First-principles data

[PBEsol+D3] rock-salt ZnO (Fm-3m), +2% uniaxial strain along [110], other dimensions held: energy relative to the unstrained cell = 3.735 meV/atom, uniaxial stress, positive in tension = 5.780 GPa
[PBEsol] tetragonal MgZnO2 (P4/mmm), -3% strain applied along the [110] axis: lowest optical phonon at the zone centre (negative if imaginary) = 166.8 cm⁻¹, mean electronic relative permittivity = 4.238
[PBEsol] cubic FeNi7 (Fm-3m): net moment = 0.87 μB per atom
[r²SCAN] titanous chloride, isolated sheet: ionization potential = 5.70 eV